When cubic Mn4Rb3F12 (space group Im-3m, No. 229) is calculated with HSE, the computed gap of one spin is 9.05 eV.